DFT results

* Co3BeAl2 [P-3m1], (10-13) surface, no spin: r2SCAN vacuum work function 4.74 eV
* Pd5Sb3 (palladium antimonide) [C2/c, #15], (33-1) surface: r2SCAN vacuum work function 4.70 eV
* Ti5Ge4 (titanium germanide) [Pnma, #62], (111) surface: r2SCAN vacuum work function 4.30 eV
* ZrSb2 [I4/mcm], (112) surface: r2SCAN vacuum work function 4.48 eV
* intermetallic Mg4NiRh6Bi6 [Im-3m, #229], (211) surface, spin polarisation off: r2SCAN+rVV10 vacuum work function 4.06 eV
* SmPt4B (samarium platinum boride) [P6/mmm, #191], (10-12) surface: r2SCAN vacuum work function 4.56 eV
* KHf2S4 (potassium hafnium sulfide) [P21/m, #11], (201) surface: r2SCAN vacuum work function 3.44 eV
* Zr4SnB2N2 [P-6m2, #187], (0001) surface: PBEsol vacuum work function 4.81 eV
* BaYS2 (barium yttrium sulfide) [R-3m, #166], (10-14) surface: PBEsol vacuum work function 2.10 eV
* FeB-type YPt [Pnma, #62], (001) surface: PBEsol vacuum work function 3.28 eV
* Ru7IrB16 (ruthenium iridium boride) [Pmm2, #25], (210) surface: r2SCAN vacuum work function 5.30 eV
* NiPt2Si3 [Pnma], (031) surface, no spin: r2SCAN vacuum work function 4.94 eV
* TbNiP (terbium nickel phosphide) [P63/mmc, #194], (0001) surface, spin polarisation off: r2SCAN vacuum work function 2.57 eV
* IrPd4Sb5 (iridium palladium antimonide) [C2/c, #15], (132) surface: r2SCAN vacuum work function 4.74 eV
* Sc3S4 (scandium sulfide) [I4/mmm, #139], (100) surface: r2SCAN vacuum work function 3.71 eV
* intermetallic TaNi4Be [P4/nmm, #129], (100) surface, spin polarisation off: r2SCAN vacuum work function 4.72 eV
* Mn2C (manganese carbide) [Pnnm, #58], (011) surface: r2SCAN vacuum work function 3.55 eV
* intermetallic CoCu2In3 [Cmmm, #65], (021) surface: r2SCAN vacuum work function 4.26 eV
* intermetallic PdSn2 [P4/mbm, #127], (101) surface: r2SCAN vacuum work function 4.44 eV
* intermetallic Co3Ni2Ga [C2/m, #12], (22-1) surface: r2SCAN vacuum work function 4.87 eV
* Zr2AgH3 (zirconium silver hydride) [P4/nmm, #129], (105) surface: r2SCAN vacuum work function 3.92 eV
* Ba2O (barium oxide) [P4/nmm, #129], (110) surface: r2SCAN+rVV10 vacuum work function 2.14 eV
* HfNb3Se2 (hafnium niobium selenide) [P21/m, #11], (001) surface: r2SCAN+rVV10 vacuum work function 3.98 eV
* LiRh2Al [Fm-3m], (210) surface: r2SCAN vacuum work function 4.00 eV